Computed values

Crystal  Space group  System  Theory  Remark  Conductance per unit width in the ballistic limit [G₀/nm]  Conductance per unit cross-section in the ballistic limit [×10¹⁵ S/m²]  Ballistic G/A as a fraction of the bulk value  Bulk-normalized conductivity (CRTA, same τ as bulk)
OsSi  Pm-3m  free-standing 1.03 nm thick (100) film, 7 atomic layers, both faces Si-terminated, 300 K, current along [011]  PBEsol + non-self-consistent spin-orbit coupling on rescaled r²SCAN geometries  not checked against measurements; functionals differ widely on its moments  10.4  0.783  2.29  1.06
ScAl  Pm-3m  free-standing 3.1 nm thick (110) film, 13 atomic layers, 300 K, current along [001]  r²SCAN  not checked against measurements  15.6  0.391  1.03  0.931